DFT results

aqueous cleavage of the B-N bond of B(OH)2-NHBH2 (a cluster model of boron nitride) by HF, 3 further explicit waters, etchant at 1 mol/L, associative path
functional: DLPNO-CCSD(T)/CBS//B3LYP-D4 plus ωB97M-V/SMD solvation
remark: this method missed its lab check; in ωB97M-V/SMD it lies below a neighboring minimum, so is no barrier from that side
ΔG(TS3, B–N cleavage) vs. separated reactants at 25 °C: 42.0 kJ/mol

the aqueous cleavage of the Si-O bond of SiF3-OSi(OH)3 (a cluster model of SiO2) by HF, 3 further explicit waters, etchant at 1 mol/L, associative path
functional: ωB97M-V/C-PCM//B3LYP-D4
remark: this method missed its lab check; in ωB97M-V/SMD it lies below a neighboring minimum, so is no barrier from that side
free energy of the H-transfer transition state TS3 relative to the isolated reactants at 25 °C: 14.7 kJ/mol

Si-H cleavage reaction between the OH⁻ anion and SiGe in aqueous media (cluster model: Si(GeH₃)F₂-H), 3 further explicit waters, etchant at 1 mol/L, associative path
functional: r2SCAN-D4/SMD//B3LYP-D4
remark: this method missed its lab check; in ωB97M-V/SMD it lies below a neighboring minimum, so is no barrier from that side
Gibbs free energy of TS3 (2 H transfers) relative to the separated reactants at 25 °C: -4.8 kJ/mol

cleavage of the Ga–P bond by HBr in water for the Ga(OH)₂(H₂O)-PH₂ cluster model of GaP, 3 further explicit waters, etchant at 1 mol/L, its parts already together, a path on which the metal first binds the new group
functional: ωB97M-V/SMD//B3LYP-D4
remark: this method missed its lab check; in ωB97M-V/SMD it lies below a neighboring minimum, so is no barrier from that side; includes the metal's uptake of water; the metal may hold too few waters
ΔG(TS3, Ga–P cleavage) vs. separated reactants at 25 °C: -31.0 kJ/mol

Si–N bond scission by N(CH₃)₄⁺/OH⁻ in water for the Si(NHSiH₃)₂(OH)-NHSiH₃ cluster model of silicon nitride, 3 further explicit waters, etchant at 1 mol/L, its parts already together, associative path
functional: ωB97M-V/C-PCM//B3LYP-D4
remark: this method missed its lab check; in ωB97M-V/SMD it lies below a neighboring minimum, so is no barrier from that side
ΔG(TS3, Si–N cleavage) vs. separated reactants at 25 °C: 39.2 kJ/mol

the aqueous cleavage of the Si-N bond of Si(NHSiH3)F2-NHSiH3 (a cluster model of silicon nitride) by HF, 3 further explicit waters, etchant at 1 mol/L, associative path
functional: ωB97M-V/C-PCM//B3LYP-D4
remark: this method missed its lab check; no saddle was found, so a constrained structure stands in for it
ΔG(TS3, Si–N cleavage) vs. separated reactants at 25 °C: 1.7 kJ/mol

the aqueous cleavage of the Si-Ge bond of Si(OSiH3)3-GeH3 (a cluster model of SiGe under its native oxide) by HF, 3 further explicit waters, etchant at 1 mol/L, associative path
functional: ωB97M-V/C-PCM//B3LYP-D4
remark: this method missed its lab check; in ωB97M-V/SMD it lies below a neighboring minimum, so is no barrier from that side
free energy of the H-transfer transition state TS3 relative to the isolated reactants at 25 °C: 38.8 kJ/mol

cleavage of the Si–O bond by H₂SO₄ in water for the Si(OH)₃-OSi(OH)₃ cluster model of SiO₂, 3 further explicit waters, etchant at 1 mol/L, its parts already together, associative path
functional: ωB97M-V/C-PCM//B3LYP-D4
remark: this method missed its lab check; in ωB97M-V/SMD it lies below a neighboring minimum, so is no barrier from that side
ΔG(TS3, Si–O cleavage) vs. separated reactants at 25 °C: 49.0 kJ/mol

Si-O bond cleavage in SiH₃-OH by HF₂⁻ in aqueous solution, 3 further explicit waters, etchant at 1 mol/L, associative path
functional: DLPNO-CCSD(T)/CBS//B3LYP-D4 plus ωB97M-V/SMD solvation
remark: this method missed its lab check; no saddle was found, so a constrained structure stands in for it
ΔG(TS3, Si–O cleavage) vs. separated reactants at 25 °C: 26.1 kJ/mol

reaction in which two HF molecules split the Si–O bond of Si(CH₃)(OH)₂–OSiH₃ (a cluster model of a low-dielectric-constant organosilicate) in water, 3 further explicit waters, etchant at 1 mol/L, its parts already together, associative path
functional: r2SCAN-D4/SMD//B3LYP-D4
remark: this method missed its lab check; in ωB97M-V/SMD it lies below a neighboring minimum, so is no barrier from that side
ΔG(TS3, Si–O cleavage) vs. separated reactants at 25 °C: 45.1 kJ/mol

hydrolytic cleavage of the silicon–oxygen bond of the SiO₂ model compound Si(OH)₂F-OSiH₃ facilitated by aqueous H₂SO₄, 3 further explicit waters, etchant at 1 mol/L, its parts already together, associative path
functional: ωB97M-V/SMD//B3LYP-D4
remark: this method missed its lab check; in ωB97M-V/SMD it lies below a neighboring minimum, so is no barrier from that side
free energy of the H-transfer transition state TS3 relative to the isolated reactants at 25 °C: 58.0 kJ/mol

Si-Si bond cleavage in SiH₂(SiH₃)-SiH₃ (a cluster model of silicon) by HF₂⁻ in aqueous solution, 3 further explicit waters, etchant at 1 mol/L, associative path
functional: PBE0-D3(BJ)/SMD//B3LYP-D4
remark: this method missed its lab check; in ωB97M-V/SMD it lies below a neighboring minimum, so is no barrier from that side
Gibbs free energy change from the separate reactants to transition state 3 (forming the Si–F bond and transferring H) at 25 °C: 111.5 kJ/mol

the aqueous cleavage of the Si-N bond of SiF3-NHSiH3 (a cluster model of silicon nitride) by H2SO4, 3 further explicit waters, etchant at 1 mol/L, its parts already together, associative path
functional: LC-ωPBE-D3(BJ)/SMD//B3LYP-D4
remark: this method missed its lab check; no saddle was found, so a constrained structure stands in for it
ΔG(TS3, Si–N cleavage) vs. separated reactants at 25 °C: 31.1 kJ/mol

cleavage of the Si–Ge bond by HF in water for the Si(GeH₃)F₂-GeH₃ cluster model of SiGe, 3 further explicit waters, etchant at 1 mol/L, associative path
functional: PBE0-D3(BJ)/SMD//B3LYP-D4
remark: this method missed its lab check; in ωB97M-V/SMD it lies below a neighboring minimum, so is no barrier from that side
Gibbs free energy of TS3 (2 H transfers) relative to the separated reactants at 25 °C: 59.2 kJ/mol

F⁻-induced Si–N bond scission in the SiCN model cluster Si(CH₃)(OH)₂-NHSiH₃ in water, 3 further explicit waters, etchant at 1 mol/L, associative path
functional: LC-ωPBE-D3(BJ)/SMD//B3LYP-D4
remark: this method missed its lab check; in ωB97M-V/SMD it lies below a neighboring minimum, so is no barrier from that side
TS3 free energy vs. free reactants (H transfer with Si-N bond rupture, 25 °C): 74.9 kJ/mol

the aqueous cleavage of the Si-O bond of Si(NH2)3-OSiH3 (a cluster model of silicon oxynitride) by water (helped by H3PO4), 3 further explicit waters, etchant at 1 mol/L, associative path
functional: r2SCAN-D4/SMD//B3LYP-D4
remark: this method missed its lab check; in ωB97M-V/SMD it lies below a neighboring minimum, so is no barrier from that side
Gibbs free energy of TS3 (2 H transfers) relative to the separated reactants at 25 °C: -20.0 kJ/mol
fourth transition-state free energy with respect to infinitely separated reactants (hydrogen transfer, 25 °C): -60.7 kJ/mol

wet-etch step in which aqueous HF and H₃O⁺ together break the Ge-O bond of the SiGe oxide model GeF₃-OSiH₃, 3 further explicit waters, etchant at 1 mol/L, its parts already together, associative path
functional: LC-ωPBE-D3(BJ)/SMD//B3LYP-D4
remark: this method missed its lab check; in ωB97M-V/SMD it lies below a neighboring minimum, so is no barrier from that side
free energy of the H-transfer transition state TS3 relative to the isolated reactants at 25 °C: -18.9 kJ/mol

aqueous Si(OSiH₃)₂(OH)-OSiH₃ + HF + H₃O⁺ reaction (Si–O cleavage, SiO₂ cluster model), 3 further explicit waters, etchant at 1 mol/L, its parts already together, associative path
functional: DLPNO-CCSD(T)/CBS//B3LYP-D4 plus ωB97M-V/SMD solvation
remark: this method missed its lab check; in ωB97M-V/SMD it lies below a neighboring minimum, so is no barrier from that side
ΔG(TS3, Si–O cleavage) vs. separated reactants at 25 °C: 40.3 kJ/mol

the aqueous cleavage of the Ge-O bond of Ge(OH)3-OGeH3 (a cluster model of GeO2) by H2O2 (keeping its O-O bond), 3 further explicit waters, etchant at 1 mol/L, associative path
functional: LC-ωPBE-D3(BJ)/SMD//B3LYP-D4
remark: this method missed its lab check; in ωB97M-V/SMD it lies below a neighboring minimum, so is no barrier from that side
free energy of the H-transfer transition state TS3 relative to the isolated reactants at 25 °C: 56.1 kJ/mol

cleavage of the Ga–P bond by HCl in water for the GaCl₂(H₂O)-PH₂ cluster model of GaP, 3 further explicit waters, etchant at 1 mol/L, its parts already together, a path on which the metal first binds the new group
functional: ωB97M-V/C-PCM//B3LYP-D4
remark: this method missed its lab check; in ωB97M-V/SMD it lies below a neighboring minimum, so is no barrier from that side; includes the metal's uptake of water; the metal may hold too few waters
ΔG(TS3, Ga–P cleavage) vs. separated reactants at 25 °C: -33.9 kJ/mol

the aqueous cleavage of the Si-N bond of Si(OSiH3)3-NHSiH3 (a cluster model of silicon oxynitride) by OH⁻, 3 further explicit waters, etchant at 1 mol/L, associative path
functional: PBE0-D3(BJ)/SMD//B3LYP-D4
remark: this method missed its lab check; in ωB97M-V/SMD it lies below a neighboring minimum, so is no barrier from that side
TS3 free energy vs. free reactants (H transfer with Si-N bond rupture, 25 °C): 24.4 kJ/mol

Si-H cleavage reaction between the OH⁻ anion and SiGe in aqueous media (cluster model: Si(GeH₃)₂(SiH₃)-H), 3 further explicit waters, etchant at 1 mol/L, associative path
functional: r2SCAN-D4/SMD//B3LYP-D4
remark: this method missed its lab check; in ωB97M-V/SMD it lies below a neighboring minimum, so is no barrier from that side
free energy of the H-transfer transition state TS3 relative to the isolated reactants at 25 °C: 45.9 kJ/mol

the aqueous cleavage of the Si-N bond of Si(OH)3-NHSiH3 (a cluster model of silicon nitride) by NH2O⁻, 3 further explicit waters, etchant at 1 mol/L, associative path
functional: ωB97M-V/SMD//B3LYP-D4
remark: this method missed its lab check; in ωB97M-V/SMD it lies below a neighboring minimum, so is no barrier from that side
TS3 free energy vs. free reactants (H transfer with Si-N bond rupture, 25 °C): 26.9 kJ/mol

aqueous-phase attack of the HF₂⁻ ion that cleaves the Si–N bond of Si(NH₂)F₂-NHSiH₃ (a cluster representing silicon nitride), 3 further explicit waters, etchant at 1 mol/L, associative path
functional: PBE0-D3(BJ)/SMD//B3LYP-D4
remark: this method missed its lab check; no saddle was found, so a constrained structure stands in for it
ΔG(TS3, Si–N cleavage) vs. separated reactants at 25 °C: 23.2 kJ/mol